{"compound": "GdAgOSe", "space_group": "P4/nmm", "method": "TASK", "hole mass (harmonic mean over directions) [m_e]": 0.556, "largest spin moment on one atom [μB]": 6.750}